DFT results

| Formula | Space group | Theory | Result |
|---|---|---|---|
| Ca4 O6 Pd1 | R-3c, #167 | DFT (r2SCAN) | bulk modulus K 120 GPa |
| GaPO4 (gallium orthophosphate) | Pna21, #33 | hybrid DFT (HSE06) | HSE06 conduction-band complexity factor 1; me* (HSE06, lightest direction) 0.54 m0; HSE06 electron effective mass along the heaviest direction 0.62 m0; minimum vertical separation between the two lowest conduction bands near the CBM (HSE06) 1.34 eV; assured Fermi surface complexity factor for electrons from HSE06 1; assured conduction-band density of states effective mass at the HSE06 level 0.57 m0 |
| Bi1 Br2 Cl1 S1 Se3 W2 | P-1, #2 | DFT (r2SCAN) | V/N 26.5 A^3/atom |
| Br24 Li6 Sb1 Sn8 | C2/c, #15 | HSEsol | calculated direct band gap 1.79 eV; calculated band-gap energy (incl. SOC) 1.73 eV; ρ 4.07 g/cm^3; decomposition energy (negative if stable) 66 meV atom⁻¹ |